Computed values

Zn2InS4 [#166] / r2SCAN+rVV10 / ρ_calc 4.34 g/cm³ / E_hull (compound itself excluded from the hull) 175 meV per atom / cohesive energy per atom 3.28 eV per atom / density of states at the Fermi level 0.48 per eV per atom
Be2GeSiP4 [#82] / HSE06 / calculated bandgap energy 1.56 eV
PbCd2S3 [#31] / r2SCAN+rVV10 / shear elastic modulus 11 GPa / modulus of elasticity 31 GPa
Ca2FeGaO5 [#62] / HSE06 (on a learned potential's structures, which DFT didn't relax again where its forces were small, with any size correction from that potential's own relaxations, and in HSE06's lattice) / HSE06 diffusion barrier for interstitial hydrogen along the most favourable path 0.37 eV
Mg3Be4Te7 [#4] / a search for surface states (r2SCAN+rVV10) (remark: may differ on a face or cut of like energy) / calculated total extent of surface states into the band gap 0.14 eV / calculated band gap narrowing due to occupied surface states 0.00 eV / calculated intrusion of empty surface bands into the bulk gap 0.14 eV
Pb2BeSi2O7 [#136] / r2SCAN, of the electrons alone, at long wavelengths / refractive index anisotropy (Δn) 0.073 / refraction index 1.970
NaLaTa2O7(100) [#74] / r2SCAN / surface formation energy 1.21 J/m²
Ta2FeGe6 [Immm] / r2SCAN / formation energy from the elements 0.03 eV per atom
Ge4V4Re2O25 [#2] / r2SCAN+rVV10 / volume 15.2 Å3/atom
Pd5Te [P-62m], (0001) surface / RPBE / C adsorption energy (RPBE) 2.22 eV
NbRh4Zn5 [#65] / r2SCAN / volume 13.9 Å3/atom
TaPt8Cu3 [C2/m] / r2SCAN / shear elastic modulus 80 GPa / modulus of elasticity 217 GPa
IrN6F [#62] / r2SCAN+rVV10 / net magnetic moment μ 0.00 μB per atom
DyPaO4 [Fd-3m] / r2SCAN / formation energy from the elements -4.02 eV per atom
W35C37 [#8] / LDA / formation energy from the elements -0.15 eV per atom
Pt2PbBi(11-20) [#187] / RPBE / O adsorption energy (RPBE) 1.68 eV / DFT-RPBE OOH adsorption energy 3.91 eV / ΔE_O* − ΔE_OOH* from RPBE -2.23 eV
Ag7Au2 [#162] / r2SCAN / formation energy from the elements -0.04 eV per atom
C14 HfAl2(20-21) [#194] / r2SCAN / surface formation energy 1.76 J/m²
La2Au2Al [#71] / r2SCAN / formation energy from the elements -0.77 eV per atom
V2O5 (vanadia) [#129] / r2SCAN+U+rVV10 / exfoliation energy 23.0 meV Å⁻²
Hf3Re2In [#123], point defect O(i) / r2SCAN / binding energy of an extra oxygen atom to the host lattice 3.49 eV / relaxation volume of one O interstitial 5.2 Å^3 / net spin moment change of the simulation cell after inserting one oxygen atom 0.00 Bohr magnetons
Ba2Pa2O7(110) [#227] / r2SCAN / E_vac − E_VBM 3.75 eV
Co6Ir4Zn2Ga7Al(001) [#12] / PBEsol / vacuum work function 5.06 eV
Ca2SnO4 (calcium orthostannate) [#55], (111)-oriented surface / r2SCAN (remark: on (111), next to Ca and O) / r2SCAN dissociative adsorption energy of H2 (adjacent fragments) -0.33 eV